Calculated properties

At the MACE-MPA-0 (machine-learned potential) level, InGaV2As4 in Amm2 shows a bulk modulus of 30 GPa.